Simulation summary

A neutral Ga monovacancy (V_Ga) (site 3 of 6) in monoclinic Ga6P3As2Sb (space group Pm, #6) (relative to the pure elements, supercell of 24 atoms) was studied in HSE06 (remark: doubtful: it includes the strain energy of another functional's geometry), where its formation energy E_f equals 3.53 eV.